Calculated properties

Calculations on thermal ALD of NiSi2 on Si-terminated NiSi2(111) from Ni(CH2CHCH2)Cp, then Si2Cl6, then H2 (doses: 10 Pa for 2 s then 100 Pa for 10 s then 100 Pa for 10 s, with 5 s purges) with a mean-field microkinetic model on optB88-vdW//rev-vdW-DF2 (worse than guessing on published processes) (remark: this model missed its lab check; growth from the precursor alone may be false; the model has no sink for the precursor's carbon, so any that stays limits growth; saturation is unsure, as dense layers rebuild the surface; no growth of NiSi2, with solid C favoured; that may be false, as this functional puts deposition too far uphill) yield a net growth per cycle of nickel at a deposition temperature of 100 °C of 0.00 atoms/nm² and a net growth per cycle of silicon at a deposition temperature of 100 °C of 0.00 atoms/nm².

With a mean-field microkinetic model on optB88-vdW//rev-vdW-DF2 (worse than guessing on published processes), we obtain for thermal ALD of Ni2Si on Ni-terminated δ-Ni2Si(100) (axes b < a < c) from NiCp(NO), then SiH2I2 (doses: 10 Pa for 2 s then 100 Pa for 10 s, with 5 s purges) (remark: this model missed its lab check; the precursor already loosens a ligand as it lands; the model has no sink for the precursor's carbon, so any that stays limits growth; some by-products' volatility is assumed; saturation is unsure, as dense layers rebuild the surface; self-limited growth, off the film's composition, with solid Si3N4 favoured) a net growth per cycle of nickel at a deposition temperature of 100 °C of 1.9 atoms/nm² and a net growth per cycle of silicon at a deposition temperature of 100 °C of 3.8 atoms/nm².

Calculations on thermal atomic layer deposition of NiSi on Ni/Si-terminated NiSi(111) using Ni(Me-amd)2 followed by SiH₂I₂ (doses: 10 Pa for 2 s then 100 Pa for 10 s, with 5 s purges, Me-amd: N,N'-dimethylacetamidinate) with a mean-field microkinetic model on optB88-vdW//rev-vdW-DF2 (worse than guessing on published processes) (remark: this model missed its lab check; growth from the precursor alone may be false; the precursor already loosens a ligand as it lands; the model has no sink for the precursor's carbon, so any that stays limits growth; some by-products' volatility is assumed; no growth of NiSi, with solid Si3N4 favoured; that may be false, as this functional puts deposition too far uphill) yield a net growth per cycle of nickel at a deposition temperature of 100 °C of 0.00 atoms/nm² and a net growth per cycle of silicon at a deposition temperature of 100 °C of 0.00 atoms/nm².